{"compound": "Mo2CrRuN4", "space_group": "P-3m1", "system": "Cl substituting for N (next to 3 Mo and 3 Ru), 1 in 16", "method": "optB86b-vdW", "remark": "doubtful", "density of states within about 0.4 eV of the Fermi level [states/eV per atom]": 0.689, "spin polarisation near the Fermi level [%]": 4.55, "net spin moment of the cell [μB]": 0.780, "largest spin moment on one atom [μB]": 1.779}
{"compound": "Zr3RhPd2Al3", "space_group": "P-62m", "method": "PET-MAD-S 1.6 (machine-learned potential)", "remark": "doubtful: it relaxed to a cell whose proportions differ from the given one's by over 8%", "lowest optical phonon at the zone centre (negative if imaginary) [cm⁻¹]": 108.7}
{"compound": "ZnKRbGe", "space_group": "Amm2", "method": "SevenNet-0+D3(BJ) (machine-learned potential)", "shear modulus (Hill average) [GPa]": 6.43, "Young's modulus (Hill average) [GPa]": 16.68, "Poisson's ratio (Hill average)": 0.297, "longitudinal speed of sound in a polycrystal [km/s]": 2.536, "transverse speed of sound in a polycrystal [km/s]": 1.362, "elastic Debye temperature [K]": 143.5}
{"compound": "Ag2AsS3", "space_group": "Cm", "system": "Te substituting for S (next to 2 Ag and 2 As), 1 in 15", "method": "r2SCAN", "remark": "doubtful: the cells may differ in a second way, such as a distortion that only some of them made, so their differences needn't come from the stated change", "mean distance from the doped site to its 4 nearest neighbours [Å]": 2.765}
{"compound": "Nb4W3Mo4", "space_group": "C2/m", "system": "(110) surface, 8.9 Å film", "method": "r2SCAN+SOC", "density of states within about 0.2 eV of the Fermi level [states/eV per atom]": 0.725}
{"compound": "BiPdMg4", "space_group": "C2/c", "system": "neutral Bi vacancy defect, 24-atom supercell", "method": "HISS", "density of states within about 0.4 eV of the Fermi level [states/eV per atom]": 0.298}
{"compound": "K2Li3Br5", "space_group": "C2/m", "system": "(010) surface, 4.2 Å film", "method": "HSE06", "ionization potential [eV]": 7.44}
{"compound": "Ag4Pt7", "space_group": "C2/m", "system": "(100) face, 8.9 Å thick film", "method": "HISS", "density of states within about 0.2 eV of the Fermi level [states/eV per atom]": 0.570}